Computed values

Na3FeO3 (space group P21/c) was studied in r2SCAN+U, where its principal component of the electric field gradient at the iron site equals -6.71 ×10²¹ V/m² and its η_Q(Fe) equals 0.49.